According to ωB97X-D3(BJ), gaseous MnCp(CO)2(CNMe) (name: dicarbonyl(cyclopentadienyl)(methyl isocyanide)manganese) has a Hirshfeld charge of the manganese atom of 0.00 e, a charge on the Cp moiety from Hirshfeld population analysis of 0.03 e, a stockholder (Hirshfeld) charge on each carbon monoxide ligand of -0.08 e and a summed Hirshfeld atomic charges of the methyl isocyanide ligand of 0.13 e.